Within LDA (VWN), InGaAl2O6 [R3] (remark: doubtful: it includes the strain energy of another functional's geometry) is found to have a ΔH_mix relative to InAlO3 (R32) and GaAlO3 (R32) of 3.984 meV/atom.